DFT results

[r2SCAN+rVV10//rev-vdW-DF2] loss of one H atom from adsorbed CH3CHCO to the Co(0001) surface, leaving CH2CHCO* and H* (remark: not checked against measurements): ΔE_rxn (species adsorbed separately) = -0.49 eV
[r2SCAN+rVV10] clean Si(111)-2×2 adatom surface, reaction GeH4(g) → GeH3* + H* (dissociative adsorption; GeH3 goes to the Si adatom and H to the Si rest atom) at an adatom and the nearest rest atom (bare Si and bare Si), 1.54 nm² surface cell (remark: not checked against measurements): E_ads before reaction (negative = bound) = -0.27 eV, reaction energy relative to the separated reactants = -1.94 eV
[PBE0-D3(BJ) on r2SCAN+rVV10 geometries] amorphous SiO2, one Cl2 molecule (remark: not checked against measurements; a learned potential made the glass): insertion energy at the most favorable site (from the gas phase, negative when bound, median across 5 cells) = -0.58 eV
[DD-r2SCAN] 4H-SiC in P63mc, interstitial W, net spin 0 μB at charge +4 and 1 μB at charge +3 (remark: an unsure charge correction): trap level Et − Ev (4+/3+) = 0.20 eV, trap depth Ec − Et (4+/3+) = 3.30 eV
[r2SCAN+rVV10] amorphous Al2O3, reaction Al-O + CH3OH → Al-OCH3 + H-O of one molecule with one Al-O bond, at one 1.91 Å bond picked as typical, with the attacked Al bonded to 5 O, and the leaving O to 4 Al at angles of 91°, 92° and 156° to the bond, with the molecule beside it, before it reacts (remark: a learned potential made the glass; other bonds change too): Bader charge on Al at the site of attack = 2.52 e, Bader charge on the leaving O atom = -1.67 e, Bader charge of the oxygen from the molecule = -1.29 e, Bader effective charge of the H atom that undergoes transfer = 0.66 e
[DFT-r2SCAN] CsCl-type LiHg in Pm-3m, r2SCAN structure: mean Fermi velocity vF = 13.1 ×10⁵ m/s
[CCSD(T)//ωB97X-D3(BJ)] gas-phase EI fragmentation pathway ZrCl2(NH2) + e⁻ → ZrCl(NH2) + Cl⁺ + 2e⁻ (remark: not checked against measurements; a ground state's spin is unsure): thermochemical onset at 0 K = 18.37 eV
[PBEsol ΔSCF on r2SCAN+rVV10 geometries] (0001)-oriented β-Si3N4 with surface concentrations of 6.0 × 10¹⁴ NH2/cm² and 6.0 × 10¹⁴ NH/cm², Si atom (in Cl4Si2; bonded to 3 Cl and Si, and to N of the surface) of the adsorbed product of the step N-H* + N-Si(SiCl3)Cl2* → (N)2Si(SiCl3)Cl* + HCl (earlier: Si2Cl6 binds at N-H and loses Cl as HCl; SiCl3 = trichlorosilyl), θ = 0.67 nm⁻² (remark: its lab check passed, but had no case like this; the product may have lower forms): EB(Si 2p3/2) (adsorbate-free surface E_vac = 0, calibrated to one experimental line) = 105.92 eV, XPS chemical shift of Si 2p3/2 from the substrate component = 1.37 eV
[optB86b-vdW on r2SCAN geometries] W in Im-3m, dissolved Ag (remark: the same calculation in r2SCAN missed its lab check on differences between solutes): Q_vac (equilibrium, from the most stable site) = 4.48 eV
[DFT-r2SCAN] excess Mg atom dissolved in P-doped SiO2 glass with P:Si of 1:8, q = 0, mean over supercells (remark: the glass is a bond-switching model): Bader charge of Mg in the initial state of the migration = 1.78 e, N↑ − N↓ in the initial state of migration = 0 μ_B, first-neighbor distance of Mg at the starting point of the migration path = 1.89 Å, network deformation energy of the glass in the initial configuration of the diffusion hop = 7.76 eV
[CCSD(T)//ωB97X-D3(BJ)] gas-phase dissociative electron attachment e⁻ + SnMe(NMe2) → Sn(NMe2) + CH3⁻ (remark: not checked against measurements): thermochemical onset at 0 K = 2.41 eV
[r2SCAN+rVV10//rev-vdW-DF2] reaction Ru(EtCp)(dmpd)* → Ru(dmpd)* + (EtCp)* on Ru(0001) precovered with 5.0 H per nm², 1.59 nm² cell, dmpd: 2,4-dimethylpentadienyl (remark: the same calculation in rev-vdW-DF2 missed its lab check on clean surfaces' barriers; the search may have missed a lower arrangement of the layer; DFT didn't follow the whole path; the saddle is mainly another motion than the bond's breaking): barrier height from the adsorbed reactant to the transition state = 1.07 eV